Task: estimate the HSE06@PBE result for ZrPtSe4 (space group P2/c) (+1% biaxial strain in the (100) plane).
Answer: theoretical minimum direct energy gap 0.791 eV

Q: What does HSE06@PBE give for trigonal Cs4Au6S5 (cesium gold sulfide) (space group P31m) (+1% uniaxial strain along [0001])?
A: The theoretical minimum direct energy gap is 3.162 eV.

Task: estimate the HSE06@PBE result for GeSi3O8 (space group P2/m) (-0.8% uniaxial strain along [100]).
Answer: theoretical minimum direct energy gap 5.943 eV

Q: What does PBE0 give for Ca3P2 (space group P-3m1) (-1% uniaxial strain along [11-20])?
A: The theoretical minimum direct energy gap is 3.213 eV.

Q: What does SCAN give for calcite-type ScBO3?
A: The theoretical minimum direct energy gap is 4.852 eV.

Task: estimate the BLYP result for rhombohedral Ba2PCl (space group R-3m) (+1.5% biaxial strain in the (10-10) plane).
Answer: theoretical minimum direct energy gap 1.173 eV

Q: What does PBE0@PBE give for orthorhombic GeSi3 (space group Cmcm)?
A: The theoretical minimum direct energy gap is 1.679 eV.

Task: estimate the GLLB-SC result for Ba2ZrTiO6 (space group Pmm2) (-2.25% biaxial strain in the (001) plane).
Answer: theoretical minimum direct energy gap 5.102 eV

Task: estimate the HSE06@PBE result for a two-dimensional structure of Bi3SbTe6 (+2.4% uniaxial strain along a shortest lattice vector).
Answer: theoretical minimum direct energy gap 1.506 eV

Task: estimate the GLLB-SC result for PbSiC2 (space group P3m1) (on the lattice of SnSiC2).
Answer: theoretical minimum direct energy gap 0.932 eV

Task: estimate the GW (G0W0@PBE) result for cubic CsPbI3 (cesium lead iodide) (space group Pm-3m).
Answer: theoretical minimum direct energy gap 1.896 eV

Task: estimate the HSE06@PBE result for rhombohedral Bi2Te3 (bismuth telluride) (space group R-3m) (+1.2% biaxial strain in the (0001) plane).
Answer: theoretical minimum direct energy gap 0.465 eV
As measured, unstrained Bi2Te3 (R-3m) has a smallest direct gap of 0.18 eV.